Simulation summary

When ordered LaGe0.25Si0.75 (space group #25) ((001)-plane biaxial strain: -0.75%) is calculated with r2SCAN, the largest La–ligand distance in the first coordination shell is 3.330 Å and the strain along the (001) plane normal is 0.437 %.

We ran HSE06 on double perovskite LiLa2NbO6 ((001)-plane biaxial strain: -2.4%) and found that its largest La–ligand distance in the first coordination shell is 2.898 Å and its strain along the (001) plane normal is 2.546 %.

When LaIrPd (space group #74) ((001)-plane biaxial strain: +3%) is calculated with r2SCAN, the largest La–ligand distance in the first coordination shell is 3.435 Å and the strain along the (001) plane normal is -4.033 %.

When La3B2C2N2 (space group #12) ((100)-plane biaxial strain: -0.5%) is calculated with r2SCAN, the largest La–ligand distance in the first coordination shell is 2.863 Å and the strain along the (100) plane normal is 0.259 %.

When ordered La2GeS0.5Se0.5 (space group #65) (at p = 1 GPa) is calculated with r2SCAN, the largest La–ligand distance in the first coordination shell is 3.094 Å and the relative change in volume ΔV/V0 is -1.463 %.

We ran r2SCAN on La3Cu2Ge4 (space group C2/m) (-1.2% uniaxial strain along [100]) and found that its largest La–ligand distance in the first coordination shell is 3.327 Å and its average transverse strain is 0.259 %.

We ran r2SCAN on Mg2La3Sn (space group Cmmm) (-1.2% uniaxial strain along [010]) and found that its largest La–ligand distance in the first coordination shell is 3.907 Å and its average transverse strain is 0.313 %.

We ran r2SCAN on La2Rh2PdSn3 (space group #38) ((001)-plane biaxial strain: -1%) and found that its largest La–ligand distance in the first coordination shell is 3.607 Å and its strain along the (001) plane normal is 1.143 %.

When Ca3LaRh4Sn8 (space group #8) (at p = 1 GPa) is calculated with r2SCAN, the largest La–ligand distance in the first coordination shell is 3.551 Å and the relative change in volume ΔV/V0 is -1.325 %.

We ran r2SCAN on La2Ir5PtCd (space group #8) (at p = 10 GPa) and found that its largest La–ligand distance in the first coordination shell is 3.800 Å and its relative change in volume ΔV/V0 is -5.613 %.

We ran HSE06 on LaYO3 (space group Imma) (-2% biaxial strain in the (100) plane) and found that its largest La–ligand distance in the first coordination shell is 2.449 Å and its strain along the (100) plane normal is 1.660 %.

We ran r2SCAN on LaNi (space group #63) and found that its largest La–ligand distance in the first coordination shell is 3.237 Å.